First-principles data

With ωB97X-D3(BJ), we obtain for gaseous NbF5(NMe3)⁻ (doublet, anion of: pentafluoro(trimethylamine)niobium) a maximum Hirshfeld spin population on a single F atom of 0.05 and a Hirshfeld spin population summed over the Me3N ligand of 0.03.